Simulation summary

- Ba-Sr-Pt compound Ba2SrPt2 (C2/m): r2SCAN theoretical energy gap 0.00 eV